{"formula": "the gas-phase abstraction WH2Cp2 + F → WHCp2 + HF", "xc": "PBE0-D3(BJ)//ωB97X-D3(BJ)", "remark": "the same calculation in ωB97M-V missed its lab check on activation energies; strong spin-orbit coupling is left out", "ΔH‡(298 K) relative to separated reactants on the doublet surface [kJ mol⁻¹]": -185.2}
{"formula": "diamond (C)", "case": "nearest-neighbor V_C–Ge_C pair, charge +1, spin 1/2, about C2h symmetry, nucleus: C with 4 C at 1.54 to 1.56 Å, 2.46 Å from the atom with the most spin, mean of 2 alike", "xc": "HSE06", "carbon-13 contact hyperfine coupling [MHz]": 9.73, "axial component b of the carbon-13 hyperfine tensor (A∥ = a + 2b) [MHz]": 2.37, "net spin within the atom's Voronoi cell [electrons]": 0.016, "PAW-sphere s spin population of the atom [electrons]": 0.002, "net p-electron spin within the atom's projector augmented-wave sphere [electrons]": 0.012}
{"formula": "an extra Ar atom in amorphous Ta2N", "case": "mean over cells", "xc": "r2SCAN on a learned potential's geometries", "remark": "a learned potential made the glass; too high, as those sites weren't relaxed in DFT", "median energy of metastable sites above the most stable site [eV]": 5.36}
{"formula": "quartz (SiO₂)", "sg": "P3₂21, trigonal", "case": "nearest-neighbor F_O–C_O pair, net spin 0 μB at charge +1 and 1 μB at charge 0", "xc": "r2SCAN", "remark": "this method missed its lab check", "(0/1+) defect level above the top of the valence band [eV]": 0.65, "donor ionization energy (0/1+) [eV]": 5.95}
{"formula": "CHCHCCH(O)CH₂CHCC* → CHCHCCHO* + CH₂CHCC* on Rh(100)", "xc": "harmonic transition-state theory on r2SCAN+rVV10//rev-vdW-DF2", "remark": "the same calculation in rev-vdW-DF2 missed its lab check on barriers", "200 °C forward rate constant, log10(k/s⁻¹)": 6.5, "300 °C forward rate constant, log10(k/s⁻¹)": 7.8, "400 °C forward rate constant, log10(k/s⁻¹)": 8.8, "log10 of the backward rate constant in site⁻¹ s⁻¹ at 300 °C and unit coverages": -2.9}
{"formula": "amorphous indium-gallium oxide (3:1 In:Ga)", "case": "O atom (bonded to 2 In and 1 Ga; 2.92 Å from the defect) at an O vacancy (charge 0; the missing O was bonded to 4 In; nearest metals In at 1.8 Å, In at 2.0 Å, In at 2.4 Å, In at 2.6 Å and In at 3.3 Å)", "xc": "HSE06 on r2SCAN geometries", "remark": "such values missed their lab check; a learned potential made the glass; it may ionize in a larger cell", "C_Q (e²qQ/h) of ¹⁷O [MHz]": 4.51}
{"formula": "gas-phase dissociative ionization e⁻ + Se(NH2)(OtBu) → Se(NH2) + OtBu⁺ (rearranged) + 2 e⁻", "xc": "B2GP-PLYP-D3(BJ)//ωB97X-D3(BJ)", "remark": "not checked against measurements", "thermochemical reaction threshold ΔE(0 K) [eV]": 8.12}
{"formula": "reaction Ni(dmap)* → Ni* + dmap* on Ni/Si-terminated NiSi(010) (axes b < a < c)", "case": "dmap: 1-dimethylamino-2-propoxide", "xc": "r2SCAN+rVV10//rev-vdW-DF2", "remark": "the same calculation in rev-vdW-DF2 missed its lab check", "activation energy (E_a) relative to the adsorbed reactant state [eV]": 0.80}
{"formula": "CHCHCHCHCHCH(ads) → CHCHCHCHCHC(ads) + H(ads) on the Pt(111) surface", "xc": "r2SCAN+rVV10//rev-vdW-DF2", "remark": "the same calculation in rev-vdW-DF2 missed its lab check", "activation energy (E_a) relative to the adsorbed reactant state [eV]": 0.65}
{"formula": "amorphous multicomponent oxide with In, Ga and Zn cations in a mole ratio of 3:2:1", "case": "O atom (neighbours Ga at 1.92 Å (which has 4 O), Ga at 1.96 Å (4 O), Ga at 1.97 Å (4 O), In at 2.45 Å (6 O); 2.22 Å from the defect) at an O vacancy (charge +2; the missing O was bonded to 1 In and 2 Ga; nearest metals Ga at 1.9 Å, Ga at 2.1 Å, In at 2.1 Å, In at 3.3 Å and Ga at 3.5 Å), 1 eV broadening, energy scale calibrated to ZnO's measured peak", "xc": "r2SCAN with a full core hole", "remark": "not checked against measurements; a learned potential made the glass; includes a lasting rearrangement of the glass", "O K-edge absorption cross section at the 1st of 4 peaks [Mb]": 1.67, "O K-edge XANES peak height (absolute cross section, 2nd of 4 peaks) [Mb]": 0.83, "peak absorption cross section σ_peak at the oxygen K edge (3rd peak out of 4) [Mb]": 0.47, "cross section at the 4th of 4 maxima in the O K-edge XANES [Mb]": 0.42}
{"formula": "reaction WOCl4(g) + CH3OH(g) → W(s) + CO(g) + 1/2 O2(g) + 4 HCl(g)", "xc": "RPBE//rev-vdW-DF2", "remark": "this method missed its lab check, putting depositions too far uphill", "ZPE-uncorrected reaction energy (electronic energies only) [eV]": 5.01, "ΔG at 200 °C with each gas at 1 bar [eV]": 2.30, "ΔG at 300 °C with each gas at 1 bar [eV]": 1.83, "ΔG at 400 °C with each gas at 1 bar [eV]": 1.36}
{"formula": "SiH₂Cl₂* ⟶ SiH₂Cl* + Cl* on a 8.7 nm⁻² Cl-precovered, Si-terminated NiSi₂(111) surface", "case": "1.15 nm² cell", "xc": "harmonic transition-state theory on r2SCAN+rVV10//rev-vdW-DF2", "remark": "the same calculation in rev-vdW-DF2 missed its lab check on clean surfaces' barriers; the barrier may be too high, as the path starts above the reactants' lowest state; the surface itself rearranges; the layer rearranges into a higher form than its reference, and a lower one may exist", "log10 of the reactive sticking coefficient at 300 °C, neglecting site blocking by the layer": -31.8}
{"formula": "orthorhombic Hf0.5Zr0.5O2 between TiN(111) electrodes", "case": "Ti atom (bonded to 1 O at 2.01 Å and 6 N at 2.17 to 2.24 Å; bonded to the added O; 2.5 Å into the electrode from the electrode's outer plane that the polarization points away from) at interstitial O (2.6 Å into the electrode from the electrode's outer plane that the polarization points towards) in a stack", "xc": "PBEsol ΔSCF on r2SCAN geometries", "remark": "atoms' shifts narrowly missed their lab check; one small model of the interface; a lower structure may be missing; the stack's own moments are left out", "Fermi-level-referenced Ti 2p3/2 binding energy (calibrated with one measured line) [eV]": 455.93, "shift in the titanium 2p binding energy from its average in the interior of the electrode in the structure without the defect [eV]": 0.37, "initial-state term of the Ti 2p XPS chemical shift, measured from the mean peak position within the electrode of the model without the defect [eV]": 0.38, "final-state contribution to the Ti 2p core-level shift relative to the mean line inside the electrode without the defect [eV]": -0.01}
{"formula": "pristine monoclinic HfO₂(001)", "case": "surface O atom (bonded to 2 Hf, and to Hf of the adsorbate; 0.2 Å above the adsorbate-free surface's top heavy atom) beside intact adsorbed HfCl4, coverage 0.95 per nm²", "xc": "r2SCAN on r2SCAN+rVV10 geometries", "remark": "the surface is metastable, as it has a lower form; partly dissociated, with a bond stretched by over 18%; a bond of the surface opens", "O Bader charge (ground state) [e]": -1.27, "final-state Bader charge of O, including the core-hole charge [e]": -0.78}
{"formula": "SiC", "sg": "P63mc", "case": "interstitial C at the C core of the basal 90° Shockley partial, 4H polytype, Burgers vector 1/3⟨1-100⟩, line along ⟨11-20⟩, glide plane (0001), core structure: glide set, with the single-period reconstruction, one defect per 12.3 Å of line", "xc": "r2SCAN", "distance r from the core center, most stable site, charge state 0 [Å]": 0.2, "ΔV/V (Voronoi) of its most favorable site in the clean core (q = 0) [%]": -3.7}
{"formula": "gas-phase ligand exchange ScCp2Cl + GeH4 → ScHCp2 + GeH3Cl", "xc": "collision-limit rate theory on PW6B95-D3(BJ)//ωB97X-D3(BJ)", "remark": "not checked against measurements; no saddle was found, and the real rate may be far lower", "log10 of an upper limit on the rate constant (cm³ molecule⁻¹ s⁻¹) at 100 °C in the high-pressure limit": -30.3, "log10 of an upper limit on the rate constant (cm³ molecule⁻¹ s⁻¹) at 200 °C in the high-pressure limit": -25.7, "log10 of an upper limit on the rate constant (cm³ molecule⁻¹ s⁻¹) at 300 °C in the high-pressure limit": -22.7, "log10 of an upper limit on the rate constant (cm³ molecule⁻¹ s⁻¹) at 400 °C in the high-pressure limit": -20.5}
{"formula": "gaseous CuCp(NMe3)", "case": "name: (cyclopentadienyl)(trimethylamine)copper", "xc": "G0W0@ωB97X-D3(BJ)//ωB97X-D3(BJ)", "remark": "not checked against measurements", "binding energy of occupied level 1, counted from the highest, with levels of like energy grouped [eV]": 6.7, "binding energy of occupied level 2, counted from the highest, with levels of like energy grouped [eV]": 7.9, "binding energy of occupied level 3, counted from the highest, with levels of like energy grouped [eV]": 8.6, "binding energy of occupied level 4, counted from the highest, with levels of like energy grouped [eV]": 9.2, "binding energy of occupied level 5, counted from the highest, with levels of like energy grouped [eV]": 11.2, "binding energy of occupied level 6, counted from the highest, with levels of like energy grouped [eV]": 12.0}
{"formula": "cassiterite (SnO₂)", "case": "Mn_Sn center, net spin 4 μB at charge +1 and 3 μB at charge 0", "xc": "DD-r2SCAN", "remark": "such barriers missed their lab check, and real ones can be far lower", "classical activation energy for electron capture at charge +1, from the CC diagram [eV]": 0.69}
{"formula": "2H-MoSe₂", "case": "Pb_Mo center, with the pure elements as reservoirs", "xc": "rev-vdW-DF2 with HSE06 band edges", "remark": "not checked against measurements", "formation energy with the Fermi level at midgap [eV]": 5.03, "defect charge state q (E_F at midgap) [e]": -1}
{"formula": "free-standing Hf₀.₅Zr₀.₅O₂ slab (parent phase: monoclinic P21/c, orientation: (1̄11), cation layers: 6)", "case": "Hf and Zr in alternate planes, with 2 H2O taken up on each face, doped with 2 La for Hf and 1 O vacancy per 44 Å² cell, dopants in the second cation layer at the face with the higher vacuum level before doping", "xc": "r2SCAN+rVV10", "remark": "not checked against measurements", "ΔE_sol(La) (hex. La₂O₃ in, monoclinic HfO₂ out) [eV per La]": 0.814}
{"formula": "CoCp2 adsorbed on bare In0.5Ga0.5As(110)", "case": "coverage 0.69 per nm², intact", "xc": "rev-vdW-DF2//r2SCAN+rVV10", "remark": "the same calculation in r2SCAN+rVV10 missed its lab check; the alloy is an ordered stand-in", "adsorption energy E_ads (negative = exothermic) [eV]": -0.90}
{"formula": "wurtzite AlN with Ca on 16.7% of the cation sites and Si on 16.7% of the cation sites", "case": "(0001) film at 0% biaxial strain, one quasi-random Al32Ca8Si8N48 cell, uniform polarization reversal through the layered hexagonal structure", "xc": "LDA", "remark": "not checked against measurements", "polarization switching barrier [meV per formula unit]": 445.4, "reaction energy of polarization switching, E_final − E_initial, without dopant rearrangement [meV per formula unit]": -8.7, "½ΔP on switching, c-axis component [μC/cm²]": 128.6}
{"formula": "Al(CH₃)₃ adsorbed on the Al-terminated (100) face of RuAl after preadsorption of 11.2 CO species per nm²", "case": "1.07 nm² cell", "xc": "r2SCAN+rVV10//rev-vdW-DF2", "remark": "the same calculation in rev-vdW-DF2 missed its lab check on clean surfaces; it may split as it lands", "E_ads (negative if bound) [eV]": -0.32}
{"formula": "an antiparallel bilayer of GaSe-type AlS sliding from AbbA BaaB to AbbA CbbC stacking", "case": "sites lettered from the bottom, anions in capitals", "xc": "optB86b-vdW", "remark": "not checked against measurements", "cell parameter a (kept at the isolated-layer value) [Å]": 3.561, "peak interlayer shear stress (out of AbbA BaaB stacking) [MPa]": 265}